Calculated properties

compound	space group	functional	result
Na2NiH4	I4/mmm	LDA	density of states within about 0.4 eV of the Fermi energy 0.151 states/eV per atom
orthorhombic rubidium zinc gold telluride (RbZnAuTe2)	Cmme, no. 67	BLYP+D3(BJ)	hole conductivity effective mass (directional harmonic mean) 0.590 m0